{"formula": "B2 ScAg", "sg": "Pm-3m", "case": "+3% uniaxial strain along [001], other dimensions held", "xc": "DFT-r2SCAN", "resistivity times mean free path, ρλ (in the basal plane) [10⁻¹⁶ Ω m²]": 10.57, "resistivity times mean free path, ρλ (along c) [10⁻¹⁶ Ω m²]": 9.675, "energy relative to the unstrained cell [meV/atom]": 6.110, "uniaxial stress, positive in tension [GPa]": 3.212}
{"formula": "AlAg", "sg": "R-3m, #166", "case": "same cell size and shape as AlCu", "xc": "DFT-PBEsol", "resistivity times mean free path, ρλ (in the basal plane) [10⁻¹⁶ Ω m²]": 7.666, "resistivity times mean free path, ρλ (along c) [10⁻¹⁶ Ω m²]": 11.51}
{"formula": "AlB2-type lutetium diboride", "xc": "DFT-r2SCAN", "resistivity times mean free path, ρλ (in the basal plane) [10⁻¹⁶ Ω m²]": 10.40, "resistivity times mean free path, ρλ (along c) [10⁻¹⁶ Ω m²]": 12.48}
{"formula": "cubic titanium(II) hydride", "case": "biaxial ε∥ = -3%, (001) plane", "xc": "DFT-r2SCAN", "resistivity times mean free path, ρλ (in the basal plane) [10⁻¹⁶ Ω m²]": 16.28, "resistivity times mean free path, ρλ (along c) [10⁻¹⁶ Ω m²]": 19.04, "mean in-plane stress, positive in tension [GPa]": -0.983}